First-principles data

tetragonal Y5Ag2Bi (I4/mcm) by r2SCAN meta-GGA → small-sphere absorption in water over the 400–700 nm range 23 μm²/μm³, small-sphere absorption in water over the 700–1350 nm range 7.0 μm²/μm³
hexagonal Ti6InSb2 (P-62m) by r2SCAN meta-GGA → small-sphere absorption in water over the 400–700 nm range 17 μm²/μm³, small-sphere absorption in water over the 700–1350 nm range 4.4 μm²/μm³
rhombohedral K4Y3ThS8 (R-3m) by r²SCAN+rVV10 → small-sphere absorption in water over the 400–700 nm range 0.67 μm²/μm³, small-sphere absorption in water over the 700–1350 nm range 2.9 μm²/μm³
Sc2Pd3Cu3 (Pmmm) by r2SCAN meta-GGA → small-sphere absorption in water over the 400–700 nm range 13 μm²/μm³, small-sphere absorption in water over the 700–1350 nm range 5.1 μm²/μm³
orthorhombic CaCu5P2 (Immm) by r2SCAN meta-GGA → small-sphere absorption in water over the 400–700 nm range 16 μm²/μm³, small-sphere absorption in water over the 700–1350 nm range 12 μm²/μm³
monoclinic La3CuAl3 (C2/m) by r2SCAN meta-GGA → small-sphere absorption in water over the 400–700 nm range 15 μm²/μm³, small-sphere absorption in water over the 700–1350 nm range 4.6 μm²/μm³
monoclinic Cu3Au8Ga2 (P2/m) by r2SCAN meta-GGA → small-sphere absorption in water over the 400–700 nm range 23 μm²/μm³, small-sphere absorption in water over the 700–1350 nm range 1.7 μm²/μm³
orthorhombic W7Mo5 (Cmmm) by r2SCAN meta-GGA → small-sphere absorption in water over the 400–700 nm range 9.6 μm²/μm³, small-sphere absorption in water over the 700–1350 nm range 5.2 μm²/μm³
trigonal HfRh3Ga2 (P-3m1) by r2SCAN meta-GGA → small-sphere absorption in water over the 400–700 nm range 12 μm²/μm³, small-sphere absorption in water over the 700–1350 nm range 6.0 μm²/μm³
hexagonal ordered Hf0.5Ti0.5Zn3 (P-6m2) by r2SCAN meta-GGA → small-sphere absorption in water over the 400–700 nm range 14 μm²/μm³, small-sphere absorption in water over the 700–1350 nm range 5.1 μm²/μm³
LaSn2Sb (P4/mmm) by r²SCAN+rVV10 → small-sphere absorption in water over the 400–700 nm range 14 μm²/μm³, small-sphere absorption in water over the 700–1350 nm range 3.0 μm²/μm³
monoclinic La4Pd2Au5 (P2/m) by r2SCAN meta-GGA → small-sphere absorption in water over the 400–700 nm range 21 μm²/μm³, small-sphere absorption in water over the 700–1350 nm range 7.5 μm²/μm³
ErMo2Al4 (I4/mmm) by r2SCAN meta-GGA → small-sphere absorption in water over the 400–700 nm range 15 μm²/μm³, small-sphere absorption in water over the 700–1350 nm range 5.7 μm²/μm³
tetragonal Ta5Ru4Rh (P4/mmm) by r2SCAN meta-GGA → small-sphere absorption in water over the 400–700 nm range 9.0 μm²/μm³, small-sphere absorption in water over the 700–1350 nm range 5.2 μm²/μm³
orthorhombic Sc4HfAs5 (Immm) by r2SCAN meta-GGA → small-sphere absorption in water over the 400–700 nm range 12 μm²/μm³, small-sphere absorption in water over the 700–1350 nm range 6.9 μm²/μm³
tetragonal GdNiSb2 (P4/nmm) by r2SCAN meta-GGA → small-sphere absorption in water over the 400–700 nm range 18 μm²/μm³, small-sphere absorption in water over the 700–1350 nm range 6.1 μm²/μm³
cubic Ba2MgFeO6 (Fm-3m) by r²SCAN+U → small-sphere absorption in water over the 400–700 nm range 18 μm²/μm³, small-sphere absorption in water over the 700–1350 nm range 3.2 μm²/μm³
tetragonal CrFe2AlC (P4/mmm) by r2SCAN meta-GGA → small-sphere absorption in water over the 400–700 nm range 15 μm²/μm³, small-sphere absorption in water over the 700–1350 nm range 5.5 μm²/μm³
AgAu6Ga2 (Amm2) by r2SCAN meta-GGA → small-sphere absorption in water over the 400–700 nm range 18 μm²/μm³, small-sphere absorption in water over the 700–1350 nm range 2.7 μm²/μm³
tetragonal YPt2O4 (I41/a) by r2SCAN meta-GGA → small-sphere absorption in water over the 400–700 nm range 9.2 μm²/μm³, small-sphere absorption in water over the 700–1350 nm range 22 μm²/μm³
tetragonal ordered NiGa0.5Al0.5 (P4/mmm) by r2SCAN meta-GGA → small-sphere absorption in water over the 400–700 nm range 20 μm²/μm³, small-sphere absorption in water over the 700–1350 nm range 10 μm²/μm³
tetragonal Ni3As (I-4) by r2SCAN meta-GGA → small-sphere absorption in water over the 400–700 nm range 18 μm²/μm³, small-sphere absorption in water over the 700–1350 nm range 5.1 μm²/μm³
orthorhombic GaNb2S4 (Imm2) by r2SCAN meta-GGA → small-sphere absorption in water over the 400–700 nm range 6.8 μm²/μm³, small-sphere absorption in water over the 700–1350 nm range 3.1 μm²/μm³
tetragonal Sr2NiScPO3 (P4/nmm) by r2SCAN meta-GGA → small-sphere absorption in water over the 400–700 nm range 12 μm²/μm³, small-sphere absorption in water over the 700–1350 nm range 15 μm²/μm³